First-principles data

CoAuSe2 [R-3m]; r2SCAN (remark: has imaginary modes); most imaginary phonon frequency -13 cm-1
potassium manganese niobium chloride (K2MnNb6Cl18) [R-3]; r²SCAN+U; rms displacement along one axis at 298 K (K) 0.222 Å; rms displacement along one axis at 298 K (Mn) 0.113 Å; rms displacement along one axis at 298 K (Nb) 0.088 Å; rms displacement along one axis at 298 K (Cl) 0.118 Å
BaGaPO [P3m1], at 300 K; r2SCAN; frequency below which heat is carried in 100 nm grains (50%) 67 cm-1; frequency below which heat is carried in 100 nm grains (90%) 164 cm-1
ZnFeTi(PO4)3 [R3c], at 300 K; r²SCAN+U; frequency below which heat is carried in 100 nm grains (50%) 71 cm-1; frequency below which heat is carried in 100 nm grains (90%) 293 cm-1